DFT results

ZrRuAu2 (space group P4/mmm), neutral N interstitial, 32-atom cell, from the pure elements | AM05 (remark: doubtful: it includes the strain energy of another functional's geometry) | energy of formation: 0.6 eV